Computed values

## vacant oxygen site near the boundary between amorphous Al₂O₃ and the (-201) face of β-phase Ga₂O₃, 6.0 Å into the β-Ga2O3 from interface 2, at a site bonded to 4 Ga
HSE06 hybrid DFT results
remark: one site in one model; a metastable level; this method missed its lab check
(+2/+1) charge transition level above the VBM of β-Ga₂O₃: 4.07 eV
transition level below conduction band of β-Ga2O3 (+2/+1): 0.12 eV
thermodynamic transition level ε(+2/+1) relative to the valence band maximum of amorphous Al₂O₃: 3.38 eV
depth of the (+2/+1) defect level below the conduction band edge of amorphous Al₂O₃: 2.06 eV
(+1/0) charge transition level above the VBM of β-Ga₂O₃: 2.81 eV
transition level below conduction band of β-Ga2O3 (+1/0): 1.38 eV